DFT results

crystal; symmetry; case; method; remark; result
YCoGe; P4/nmm; neutral missing Ge atom, pure-element reservoirs, 24-atom supercell; r²SCAN+rVV10; -; formation energy 3.54 eV
InAlAsSb; P3m1; (11-20) surface, 10.8 Å film; WC; doubtful: it includes the strain energy of another functional's geometry; surface energy 0.46 J/m²
ordered MoS1.5Te0.5; Pmm2; substitutional Bi impurity at the Mo site (site 4 of 4), substitution level 1/8; r²SCAN+rVV10; -; computed gap between filled and empty levels 0.000 eV
Ti2Ru3Al; P4/mmm; -; PBEsol+DMFT; -; "largest lasting moment of a d shell in the paramagnet 0.041 μB; largest instantaneous moment of a d shell 1.546 μB; mass enhancement of the quasiparticles 1.102"
SrCO3 (strontium carbonate); Ama2; -; DFT (PBEsol); doubtful; hole mass (harmonic mean over directions) 3.224 m_e
TaNbMoMn; P4mm; (110) surface, 13.2 Å film; hybrid DFT (HSE06); doubtful: it includes the strain energy of another functional's geometry; surface energy 3.03 J/m²
ZrPdSb(001) slab; Pnma; thickness t = 11.9 Å; hybrid DFT (HSE06); -; density of states within about 0.2 eV of the Fermi level 0.504 states/eV per atom
AuCrTe2(10-10) slab; R-3m; thickness t = 6.8 Å; optPBE-vdW; -; magnetic moment 0.79 μB per atom
Ge2Bi2Se5(010) slab; Cm; thickness t = 8.6 Å; hybrid DFT (HSE06); -; electron affinity 4.23 eV
TiPt3CuAg; Pm; -; EAM (force field); doubtful: it relaxed to a cell whose proportions differ from the given one's by over 8%; volume 14.8 Å³ per atom
In2Ga2BAs5(11-20) slab; R3m; thickness t = 8.0 Å; r²SCAN+D3(BJ); doubtful: it includes the strain energy of another functional's geometry; surface energy 0.55 J/m²
face-centered cubic palladium; -; substitutional Li impurity, substitution level 1/27; DFT (r2SCAN); -; "lattice constant a 3.898 Å; mean distance from the doped site to its 12 nearest neighbours 2.727 Å; change in volume per atom -0.661 %"